Computed values

Formula; System; Functional; Remark; Gallium 2p core-level binding energy minus its mean value in the film without defects [eV]
a-InGaZnO₄ at a low density of 5.53 g/cm³; "Ga atom (neighbours O at 1.83, 1.85 and 1.93 Å; H at 1.55 Å; nearest metal Ga at 2.73 Å; 1.55 Å from the defect) at an O vacancy holding one H (charge +1; as H on metal; the missing O was bonded to 3 In and 1 Ga; nearest metals Ga at 1.9 Å, In at 2.5 Å, In at 2.5 Å, In at 2.6 Å and Ga at 3.3 Å)"; HSE06 ΔSCF on r2SCAN geometries; "not checked against measurements; a learned potential made the glass; without the cell's charged background, about 0.2 eV higher per unit of positive charge"; 0.32